DFT results

Formula, System, Functional, Remark, Result
near-interface Si dangling bond with three C back-bonds at Al2O3/4H-SiC(0001), "0.9 Å into the 4H-SiC from interface 1, the Si face, (0001), of 4H-SiC against Al2O3, total charge 0, reaction: Si• + H2 → Si-H + H", RPBE, "one path at one site in one model; the end was held apart, and is no minimum; a doubtful saddle; no saddle lies above both ends; the H2 is bound to the site; the same calculation in HSE06 missed its lab check", reverse barrier 0.00 eV
otherwise clean silicon (001) surface with (2×1) terraces separated by rebonded SB steps, "reaction H* + H* → H2(g) (recombinative desorption) at the two atoms of the upper terrace's last dimer (Si-H and Ge-H), 4.73 nm² cell", rev-vdW-DF2//r²SCAN+rVV10, "r2SCAN+rVV10 missed its lab check on barriers; a structure isn't fully relaxed; its electronic state is in doubt; the steps were kept buckled, though a level form with spins is lower in some methods", reverse barrier (from the adsorbed products) 0.54 eV
"Ru(0001), with a quarter layer of O in hcp hollows (2×2)", "etch step *Ru + *OH + HBr(g) → *Ru-Br + H2O(g) (HBr turning OH into H2O; once the site has reacted with 1 HBr), 1.01 nm² cell", r²SCAN+rVV10, not checked against measurements; a barrierless path may exist; a higher saddle may lie on the way; a lower path may exist; the reference surface relaxed to a lower form; the saddle covers only a later part of the step; the saddle covers only part of the step; the saddle may be that of another motion, reverse barrier (from the adsorbed products) 0.26 eV
oxygen vacancy near the a-HfO2/a-In2O3 interface, "1.3 Å into the amorphous In2O3 from interface 1, total charge +2, reaction: H in the O vacancy + H on a nearby anion → the vacancy + H2", HSE06, one path at one site in one model; not checked against measurements, reverse barrier 0.26 eV